Computed values

Q: What does HSE06 hybrid DFT give for Rb2NaIrBr6(10-10) in P-3m1, no. 164 (film 12.7 angstroms in thickness)?
A: The calculated band gap is 3.33 eV.

Q: What does PBEsol+SOC give for Pt3Ni in Pmmm, no. 47?
A: The density of states within about 0.2 eV of the Fermi level is 1.778 states/eV per atom, the largest spin moment on one atom is 0.512 μB and the largest orbital moment on one atom, in size is 0.056 μB.

Task: estimate the WC result for ZrRhCuIn(1 1 0) in F-43m, no. 216 (film 4.5 angstroms in thickness).
Answer: work function 3.72 eV

Q: What does r2SCAN+rVV10 give for vanadium substituting for Nb (site 1 of 2) in niobium trisulfide-I (site fraction 1/8)?
A: The substitution energy is 0.85 eV.